formula & space group & case & functional & remark & result \\
\hline
m-zirconium(IV) oxide & - & substitutional Cl on the O site, charge -1, on the O site with 3 Zr at 2.05 to 2.16 Å, atom: Zr with 6 O at 2.14 to 2.25 Å and 1 Cl at 2.44 Å, 2.4 Å from the defect & HSE06 ΔSCF on r2SCAN geometries & such values missed their lab check, which had only other elements; less sure, as charge may have moved towards the hole & Zr 3d core-level binding energy shift from the defect-free crystal -3.01 eV \\
o-Hf0.5Zr0.5O2(100) on a-SiO2 & - & Zr atom (bonded to 6 O at 2.04 to 2.25 Å; 2.3 Å from the defect's centre; 1.0 Å into the orthorhombic Hf0.5Zr0.5O2 from the interface) at an O vacancy (charge -1; spin moment 1 μB; 0.3 Å into the orthorhombic Hf0.5Zr0.5O2 from the interface) in a stack & r2SCAN ΔSCF on HSE06 geometries & atoms' shifts narrowly missed their lab check; one small model of the interface; the alloy is an ordered stand-in; the mean of any spin-split line; includes a move of the unpaired electrons, which photoemission may not show & core-level Zr 3d binding-energy shift (relative to the mean line inside the orthorhombic Hf0.5Zr0.5O2 without the defect) -1.57 eV \\
HfZrO4 & Pc & Sb on Hf's site, polar orthorhombic phase, Hf and Zr in alternate (001) planes, charge +1, atom: Zr with 7 O at 2.02 to 2.32 Å, 3.5 Å from the defect & r2SCAN ΔSCF & such values missed their lab check, which had only other elements & Zr 3d core-level binding energy shift from the defect-free crystal 0.23 eV; initial-state Zr 3d binding-energy shift with respect to the pristine crystal 0.23 eV; core-hole screening component of the zirconium 3d XPS chemical shift vs. the defect-free crystal 0.00 eV \\